First-principles data

Compound	Case	Theory	Remark	Result
Ga2O3 glass	reaction Ga-O + H2 → Ga-H + H-O of one molecule with one Ga-O bond, at one 1.92 Å bond picked as typical, with the attacked Ga bonded to 5 O, and the leaving O to 3 Ga at angles of 113° and 115° to the bond	transition-state theory on r2SCAN+rVV10	not checked against measurements; a learned potential made the glass; reducing the cations instead may be far more favourable; a higher saddle may lie on the way; no tunnelling or back reaction	log10 of the prefactor in s⁻¹ (including the zero-point term, 25 °C) 13.3; log10 of the prefactor in s⁻¹ (including the zero-point term, 400 °C) 13.1; log10 of the prefactor in s⁻¹ (including the zero-point term, 900 °C) 12.9
porous organosilicate glass (SiCOH) with two methyl groups to three Si (modelled as Si27C18O45H54)	reaction Si-O + CH3OH → Si-OCH3 + H-O of one molecule with one Si-O bond, at one 1.64 Å bond picked for a low transition state, with the attacked Si bonded to 3 O and 1 C, and the leaving O to 2 Si at an angle of 128° to the bond	transition-state theory on r2SCAN+rVV10	not checked against measurements; the glass is a bond-switching model; no tunnelling or back reaction	log10 of the prefactor in s⁻¹ (including the zero-point term, 900 °C) 12.1
HfAl2O5 glass	reaction Al-O + H2 → Al-H + H-O of one molecule with one Al-O bond, at one 1.79 Å bond picked as typical, with the attacked Al bonded to 4 O, and the leaving O to 1 Al and 2 Hf at angles of 120° and 128° to the bond	transition-state theory on r2SCAN+rVV10	not checked against measurements; a learned potential made the glass; other bonds change too; the attacked bond doesn't fully break; no tunnelling or back reaction	log10 of the prefactor in s⁻¹ (including the zero-point term, 25 °C) 13.3; log10 of the prefactor in s⁻¹ (including the zero-point term, 400 °C) 12.9; log10 of the prefactor in s⁻¹ (including the zero-point term, 900 °C) 12.7
amorphous SiOCN with 11% H (modelled as Si40O40N18C10H14)	reaction Si-O + H2S → Si-SH + H-O of one molecule with one Si-O bond, at one 1.62 Å bond picked as typical, with the attacked Si bonded to 3 O and 1 N, and the leaving O to 2 Si at an angle of 120° to the bond	transition-state theory on r2SCAN+rVV10	not checked against measurements; the glass is a bond-switching model; the attacked bond doesn't fully break; no tunnelling or back reaction	log10 of the prefactor in s⁻¹ (including the zero-point term, 900 °C) 11.1
GeSe glass	reaction Ge-Se + H2O → Ge-OH + H-Se of one molecule with one Ge-Se bond, at one 2.4 Å bond picked for a low product, with the attacked Ge bonded to 4 Se, and the leaving Se to 2 Ge at an angle of 94° to the bond	transition-state theory on r2SCAN+rVV10	not checked against measurements; a learned potential made the glass; a higher saddle may lie on the way; no tunnelling or back reaction	log10 of the prefactor in s⁻¹ (including the zero-point term, 25 °C) 12.8; log10 of the rate constant in s⁻¹ (once the molecule is beside the bond, 400 °C) 5.5; log10 of the rate per bond in s⁻¹ (in equilibrium with the gas at 1 bar, 400 °C) -1.5; log10 of the prefactor in s⁻¹ (including the zero-point term, 400 °C) 12.5; log10 of the rate constant in s⁻¹ (once the molecule is beside the bond, 900 °C) 8.3; log10 of the rate per bond in s⁻¹ (in equilibrium with the gas at 1 bar, 900 °C) 1.2
GeO2 glass	reaction Ge-O + HCl → Ge-Cl + H-O of one molecule with one Ge-O bond, at one 1.74 Å bond picked as typical, with the attacked Ge bonded to 4 O, and the leaving O to 2 Ge at an angle of 127° to the bond	transition-state theory on r2SCAN+rVV10	not checked against measurements; a learned potential made the glass; other bonds change too; rough, as the saddle's unstable mode wasn't resolved; the attacked bond doesn't fully break; a higher saddle may lie on the way; no tunnelling or back reaction	log10 of the prefactor in s⁻¹ (including the zero-point term, 900 °C) 10.5
B/P co-doped amorphous silica (3 B and 2 P per 14 Si, Si28B6P4O75 supercell)	reaction P-O + CH3OH → P-OCH3 + H-O of one molecule with one P-O bond, at one 1.56 Å bond picked for a low transition state, with the attacked P bonded to 4 O, and the leaving O to 1 P and 1 Si at an angle of 147° to the bond	transition-state theory on r2SCAN+rVV10	not checked against measurements; the glass is a bond-switching model; the highest of 2 saddles; the H passes by way of another atom; a higher saddle may lie on the way; no tunnelling or back reaction	log10 of the prefactor in s⁻¹ (including the zero-point term, 25 °C) 13.7; log10 of the prefactor in s⁻¹ (including the zero-point term, 400 °C) 12.6; log10 of the prefactor in s⁻¹ (including the zero-point term, 900 °C) 12.2
P-doped silica glass (PSG, atomic P/Si = 1/8, Si32P4O74 supercell)	reaction P=O + H2 → P(H)-OH of one molecule with one P=O bond, at one 1.45 Å bond picked as typical, with the attacked P bonded to O at 1.45, O at 1.57, O at 1.57 and O at 1.58 Å, and the double bond's O to 1 P	transition-state theory on r2SCAN+rVV10	not checked against measurements; the glass is a bond-switching model; no tunnelling or back reaction	log10 of the prefactor in s⁻¹ (including the zero-point term, 900 °C) 8.9
amorphous As2Se3	reaction As-Se + H2 → As-H + H-Se of one molecule with one As-Se bond, at one 2.46 Å bond picked as typical, with the attacked As bonded to 3 Se, and the leaving Se to 1 Se and 1 As at an angle of 108° to the bond	transition-state theory on r2SCAN+rVV10	not checked against measurements; a learned potential made the glass; other bonds change too; no tunnelling or back reaction	log10 of the prefactor in s⁻¹ (including the zero-point term, 900 °C) 12.5